{"formula": "vanadium iron germanide V4FeGe3", "sg": "I4/mcm", "xc": "DFT (PBEsol)", "mean atomic volume [Å^3/atom]": 13.1}
{"formula": "AsGa3In2Sb4", "sg": "Imm2", "xc": "DFT (PBEsol)", "mean atomic volume [Å^3/atom]": 29.6}